{"formula": "CoCu3", "sg": "Pmmm", "xc": "RPBE", "DOS near EF (about ±0.2 eV) [states/eV per atom]": 0.826, "⟨vF⟩ [10⁵ m/s]": 3.097, "spin polarization near the Fermi level [%]": -62.55, "largest local spin magnetic moment μ_spin [Bohr magnetons]": 1.487}
{"formula": "ZrSnSe4", "case": "nanosheet, -1.6% biaxial strain in its plane", "xc": "DFT (LDA)", "DOS near EF (about ±0.2 eV) [states/eV per atom]": 0.198, "strain energy Es [meV/atom]": 5.304, "mean in-plane stress (σxx + σyy)/2 (negative in compression) [N/m]": -1.302}
{"formula": "LaNdH6", "sg": "#166", "case": "-3% uniaxial strain along [11-20]", "xc": "DFT (LDA)", "remark": "doubtful", "DOS near EF (about ±0.2 eV) [states/eV per atom]": 0.804, "spin polarization near the Fermi level [%]": 96.90}
{"formula": "TaNbP2", "sg": "#187", "xc": "TPSS", "DOS near EF (about ±0.2 eV) [states/eV per atom]": 0.176}
{"formula": "LaAl4", "sg": "I4/mmm", "xc": "PBE+D3(BJ)", "DOS near EF (about ±0.2 eV) [states/eV per atom]": 0.495}
{"formula": "CeMoSi", "sg": "#129", "xc": "DFT-PBEsol", "DOS near EF (about ±0.2 eV) [states/eV per atom]": 2.272}
{"formula": "VSe2", "case": "nanosheet, +0.5% uniaxial strain along a shortest lattice vector", "xc": "optB88-vdW", "remark": "not the ground state; doubtful", "DOS near EF (about ±0.2 eV) [states/eV per atom]": 0.656, "spin polarization near the Fermi level [%]": -14.32, "largest local spin magnetic moment μ_spin [Bohr magnetons]": 0.394}
{"formula": "HfSi2", "sg": "#181", "xc": "DFT-PBE", "DOS near EF (about ±0.2 eV) [states/eV per atom]": 0.358, "GH [GPa]": 104.3, "Young's modulus (Voigt–Reuss–Hill average) [GPa]": 250.1, "C11 [GPa]": 286.5, "C12 [GPa]": 61.07, "C13 [GPa]": 46.42}